Computed values

## Ba₂ZnSe₃ (barium zinc selenide) (Pnma), neutral Se interstitial, 48-atom cell, chemical potentials of the pure elements
GGA-PBEsol results
defect formation energy: 1.33 eV

## In₃AgPtIrY₃ (P3), neutral In interstitial, 27-atom cell, chemical potentials of the pure elements
SevenNet-0 (machine-learned potential) results
defect formation energy: 1.36 eV

## Ti₄MoSi₃ (titanium molybdenum silicide) (Cmmm), neutral Ti on the Mo site, 32-atom cell, chemical potentials of the pure elements
HSE results
remark: doubtful: it includes the strain energy of another functional's geometry
defect formation energy: 0.00 eV

## AuInSb (gold indium antimonide) (P3m1), neutral Au vacancy, 27-atom cell, chemical potentials of the pure elements
mBEEF results
remark: doubtful: it includes the strain energy of another functional's geometry
defect formation energy: 0.87 eV

## HfZr₃Se₈ (hafnium zirconium selenide) (R3̄m), neutral Li interstitial, 24-atom cell, chemical potentials of the pure elements
r2SCAN+D3(BJ) results
defect formation energy: -1.89 eV

## IrNiSi (P4/nmm), neutral Ir-on-Ni antisite, 24-atom cell, from the pure elements
r²SCAN results
defect formation energy: 0.58 eV

## Zr₂Hf₃CN₄ (R3m), neutral N vacancy (site 2 of 4), 30-atom cell, chemical potentials of the pure elements
HSE results
remark: doubtful: it includes the strain energy of another functional's geometry
defect formation energy: 3.20 eV

## intermetallic MgLaCuGa (F4̄3m), neutral Ga vacancy, 32-atom cell, chemical potentials of the pure elements
LDA results
remark: doubtful: it includes the strain energy of another functional's geometry
defect formation energy: 1.14 eV

## Cd₃Mg₃STe₅ (P3m1), neutral Cd interstitial, 48-atom cell, chemical potentials of the pure elements
SevenNet-l3i5 (machine-learned potential) results
defect formation energy: 1.01 eV

## HfIr₆Si₄ (hafnium iridium silicide) (P6̄m2), neutral Si vacancy (6-fold site), 33-atom cell, chemical potentials of the pure elements
LDA results
remark: doubtful: it includes the strain energy of another functional's geometry
defect formation energy: 3.70 eV

## intermetallic Mg₂RuGa₃ (R3̄m), neutral Mg vacancy, 24-atom cell, chemical potentials of the pure elements
GGA-PBEsol results
defect formation energy: 1.42 eV

## intermetallic InAuCuBi (P3m1), neutral Cu vacancy, 36-atom cell, chemical potentials of the pure elements
MACE-MPA-0 (machine-learned potential) results
defect formation energy: 0.09 eV